NaSbSe₂ (P2/c, #13) | HSE06@PBE | calculated band gap 1.3 eV [measured: NaSbSe2 (Fm-3m): band gap = 1.3 eV (298 K, approximate)]
AlBiFe₂O₆ (R3, #146) | DFT-PBE | calculated band gap 0.6 eV